DFT results

formula	symmetry	system	method	result	experiment
wurtzite BeO	No. 186	-	HSE06	computed smallest direct gap 9.622 eV; hole mass (harmonic mean over directions) 0.940 m_e	band gap 10.6 eV
Ge2SeTe	-	isolated sheet, -1.5% equibiaxial in-plane strain	PBEsol	computed smallest direct gap 0.580 eV	-
La3Au3Bi4	No. 220	at p = 2 GPa	r²SCAN	computed smallest direct gap 0.624 eV	-
Cs4RbCuSb2	No. 166	+1% [1-100] uniaxial strain	B3LYP	computed smallest direct gap 1.885 eV	-
In5CuSe6S2	R3m	on the lattice of Sc5CuSe6S2	HSE06	computed smallest direct gap 0.792 eV	-
C4H6	No. 12	biaxially strained by -2.25% in the (001) plane	HISS	computed smallest direct gap 6.756 eV	-
Be2Cd3SSe4	I-4m2	+3% biaxial strain in the (001) plane, other dimensions held	GW (G0W0@PBEsol)	computed smallest direct gap 1.741 eV	-
MgCdS2	No. 156	under biaxial strain of +2% in the (10-10) plane, other dimensions fixed	B3PW91	computed smallest direct gap 3.179 eV	-